DFT results

- LaTh2SiN5 [#140]: r2SCAN mass density 9.05 g/cc, E_compound − E_competing phases -31 meV atom⁻¹, E_coh 6.67 eV atom⁻¹
- Ba2AcNbO6 [#148]: r2SCAN magnetic moment per atom 0.00 μ_B/atom
- (SeOCl2)(PO2Cl3) [#1]: r²SCAN+rVV10 volume 22.3 Å³/atom
- TaNbN2 [I-42m]: PBEsol E_form -1.15 eV atom⁻¹
- Cd3MnTe4 [Pnma]: r²SCAN+rVV10 magnetic moment per atom 0.00 μ_B/atom
- Tm2TeO6 [#150]: r²SCAN+rVV10 mass density 7.99 g/cc, E_compound − E_competing phases 10 meV atom⁻¹
- KBiTe2 [#166]: r²SCAN+rVV10 calculated direct band gap 1.65 eV
- AlGe2I7 [P31m]: r²SCAN+D4 volume 48.8 Å³/atom
- BaLuF5 [#125]: HSE06 calculated direct band gap 8.69 eV
- TaVW2 [#216]: r2SCAN volume 15.7 Å³/atom
- Er4Y3Ir2Po2 [#44], element: F: r2SCAN abs(ΔV) per F atom added 5.1 Å³
- EuIrZn2 [#63]: r²SCAN+U energy of the trivalent state relative to the divalent state 0.42 eV per ion, (V_divalent − V_trivalent)/V_divalent 10.1 %
- EuPtIn [#62]: PBE magnetic moment per atom 0.00 μ_B/atom
- Zr2N2Se [#194]: HSE06 calculated direct band gap 2.51 eV
- Ra2BaWO6 [#12]: r2SCAN volume 17.5 Å³/atom
- Cu3ScS3 [#148]: HSE06 E_form -0.97 eV atom⁻¹
- CoPt3O6 [#65]: r2SCAN mass density 11.03 g/cc, E_compound − E_competing phases 43 meV atom⁻¹, E_coh 4.64 eV atom⁻¹
- MoO(P2O7) [P1]: r²SCANh magnetic moment per atom 0.00 μ_B/atom
- TiSBr [#216]: r²SCAN+rVV10 magnetic moment per atom 0.00 μ_B/atom
- ScTa2C3 [#139]: PBEsol volume 11.2 Å³/atom
- PbI2 [Pnma]: r²SCAN+rVV10 magnetic moment per atom 0.00 μ_B/atom
- BHS [I-4]: r2SCAN volume 11.1 Å³/atom
- NaSrBiF6 [#143]: HSE06 magnetic moment per atom 0.00 μ_B/atom
- antifluorite Na2Se [#225]: r2SCAN mass density 2.66 g/cc, E_compound − E_competing phases -242 meV atom⁻¹, E_coh 2.83 eV atom⁻¹; vs expt.: density = 2.62 g/cm³ (298 K), cohesive energy = 2.72 eV per atom (heats of formation)